First-principles data

## In3Al2As5 (C2/m)
LDA results
DOS within ~0.4 eV of E$_F$: 0.466 states/eV per atom

## B4NP2As (Cm), Zn substituting for B (next to 3 As and 1 P), 1 in 16
GFN1-xTB (tight binding) results
DOS within ~0.4 eV of E$_F$: 0.072 states/eV per atom